Calculated properties

DFT-LDA gives YMn2Sn2 (I4/mmm) (remark: not the ground state) a net moment of 1.3 μB per atom.

DFT-LDA predicts that SrSbAsO6 (P-31m) (remark: doubtful) has a hole mass (harmonic mean over directions) of 3.972 m_e.

vdW-DF predicts that ordered Hf0.8Zr0.2S1.6Te0.4 (C2/m) (at p = 0.5 GPa) has a density of states within about 0.4 eV of the Fermi level of 0.179 states/eV per atom.

r2SCAN meta-GGA gives Cu3I2ClBr6 (C2/m) a density of 4.812 g/cm³, a mean distance to the nearest neighbour of 2.534 Å, a lattice constant a of 7.414 Å, a lattice constant b of 11.15 Å, a lattice constant c of 8.809 Å and a β of the conventional cell of 114.6 °.

DFT (PBEsol) predicts that ZnTiGeO5 (C2/c) has a volume of 12 Å³ per atom.

r2SCAN meta-GGA gives AgCu7 (P-6m2) a density of 8.499 g/cm³, a mean distance to the nearest neighbour of 2.371 Å, a lattice constant a of 4.119 Å, a lattice constant c of 7.349 Å and a mean distance from the Ag site to its 11 nearest neighbours of 2.575 Å.

DFT-LDA predicts that SrMg2Au2Pb2 (R-3m) has a density of states within about 0.2 eV of the Fermi level of 0.307 states/eV per atom.

DFT (PBEsol) gives Sc2Pd2Sn (P4/mbm) a density of states within about 0.2 eV of the Fermi level of 0.601 states/eV per atom, a shear modulus (Hill average) of 37.54 GPa, a Young's modulus (Hill average) of 101.5 GPa, an elastic constant C11 of 172.0 GPa, an elastic constant C12 of 87.93 GPa and an elastic constant C13 of 95.93 GPa.

WC predicts that Sr2RhCdN (P4/mmm) has a bulk modulus of 76 GPa.

PET-OMat-S (machine-learned potential) gives V5WFe4 (P4/mmm) a lowest optical phonon at the zone centre (negative if imaginary) of 64.13 cm⁻¹.

r2SCAN meta-GGA predicts that Y2S3 (Fddd) ((001) biaxial strain, ε = -2%) has a mean electron mass of 0.45 electron masses.

PET-MAD-S 1.6+D3(BJ) (machine-learned potential) gives Zn2Hg4SSe5 (P3m1) (remark: without LO-TO splitting) a top optical phonon of 305 cm⁻¹.